Simulation summary

AgGaSi2P4 in I-4, tetragonal, temperature: 300, grain: 50, mass of: Si, mass: 72.6
functional: Boltzmann equation in r²SCAN, with Si's mass set to 72.6
mean LTC at 300 K and 50 nm grain size from BTE calculations with the r2SCAN meta-GGA after changing one element's atomic mass: 4.98 W m-1 K-1